RbCaBrCl2 [P4mm] by r²SCAN+rVV10 => ab-plane hole mass 3.7 mₑ, m*$_{h}$,∥c 1.1 mₑ
Sc2MgZn5 [Amm2] by DFT (r2SCAN) => nearest-neighbour bond length d(Mg–Zn) 2.68 Å, first-neighbor distance r(Zn–Zn) 2.68 Å, nearest-neighbour bond length d(Sc–Zn) 2.82 Å
LaZrSb$_{2}$ [R$\bar{3}$m] by r²SCAN+rVV10 => average La Bader charge 1.49 e, average Zr Bader charge 1.54 e, average Sb Bader charge -1.51 e
Cu2Ag3Zn4 [C2/m] by DFT (r2SCAN) => electric field gradient V$_{zz}$ at Cu 2.14 ×10²¹ V/m², EFG asymmetry parameter η at the Cu site 0.14, modulus of the copper nuclear quadrupole coupling e²Qq/h 11.4 MHz, Cu NQR frequency ν$_{NQR}$ (highest line) 5.72 MHz
YZn$_{3}$ [Cmcm] by DFT (r2SCAN) => ρλ along the worst axis 17.3 ×10⁻¹⁶ Ω m²
Ca2MnNi3As4 [P-4m2] by DFT (r2SCAN) => net magnetic moment μ 0.39 Bohr magnetons per atom
BeP$_{2}$O$_{6}$ [P2$_{1}$/c] by DFT (r2SCAN) => enthalpy of formation -2.50 eV per atom
C$_{18}$H$_{20}$O$_{8}$P$_{2}$Pb [C2] by r²SCAN+rVV10 => elastic stiffness constant C$_{46}$ 1.9 GPa
Y$_{3}$Se$_{2}$S$_{2}$ [C2/m] by r²SCAN+rVV10 => Fermi-level DOS projected onto Y 4d orbitals (per eV per Y atom) 0.57, Fermi-level DOS projected onto Se 4p orbitals (per eV per Se atom) 0.053, Fermi-level DOS projected onto S 3p orbitals (per eV per S atom) 0.055
Y$_{2}$Ti$_{2}$Fe$_{15}$ [R$\bar{3}$m] by DFT (r2SCAN) => 4d orbital population per Y atom (occupied states) 2.3, band center ε_4d − E$_{F}$ of occupied Y states -2.21 eV, 3d orbital population per Ti atom (occupied states) 3.0, band center ε_3d − E$_{F}$ of occupied Ti states -2.01 eV, 3d orbital population per Fe atom (occupied states) 6.7, band center ε_3d − E$_{F}$ of occupied Fe states -2.52 eV
BaCaZn$_{3}$ [Cmcm] by DFT (r2SCAN) => width of the photon-energy range with hyperbolic dispersion 0.00 eV, average interband dielectric loss factor ε″ over the 800–2500 nm band 40
SrRh$_{2}$Ga$_{3}$ [P6/mmm] by DFT (r2SCAN) => nearest-neighbour bond length d(Rh–Ga) 2.57 Å, nearest-neighbour bond length d(Sr–Rh) 3.25 Å
FeP3 [P-1] by DFT (r2SCAN) => elastic stiffness constant C$_{44}$ 145 GPa, elastic stiffness constant C$_{55}$ 115 GPa, elastic stiffness constant C$_{66}$ 133 GPa, elastic stiffness constant C$_{14}$ 5.5 GPa, elastic stiffness constant C$_{15}$ 19.5 GPa, elastic stiffness constant C$_{16}$ 17.7 GPa
EuNi$_{2}$Ga$_{3}$ [Cmcm] by DFT (r2SCAN) => net magnetic moment μ 0.00 Bohr magnetons per atom
rubidium potassium thallium bromide (RbK₂Tl₃Br₆) [C2/m] by r²SCAN with spin–orbit coupling => valence-band spin-splitting energy 0.00 meV, valence-band spin-splitting coefficient α 0.00 eV Å, conduction-electron spin splitting 0.00 meV, spin-splitting coefficient α for conduction electrons 0.00 eV Å
C$_{12}$H$_{14}$CuN$_{4}$O$_{4}$ [P2$_{1}$] by r²SCAN+rVV10 => onset of opposite-spin states below the top of the valence band 0.59 eV, conduction band edge splitting ΔE$_{c}$ between spin channels 2.27 eV